Calculated properties

monoclinic HfO2 (P21/c), P on O's site, on the O site with 3 Hf neighbours at a mean 2.08 Å, net spin 1 μB at charge 0 and 0 μB at charge -1 by HSE06 + one-dimensional multiphonon theory (remark: one charge is never the lowest (negative U); such values missed their lab check badly, and real capture can be far faster) => direct multiphonon capture cross-section at 300 K (electron capture at charge 0) 1.4e-20 cm², direct multiphonon capture cross-section at 150 K (electron capture at charge 0) 2.1e-21 cm², direct multiphonon capture cross-section at 450 K (electron capture at charge 0) 9.8e-20 cm², direct multiphonon capture coefficient at 300 K (electron capture at charge 0) 1.3e-13 cm³/s, activation energy of the capture cross-section near 300 K (electron capture at charge 0) 0.11 eV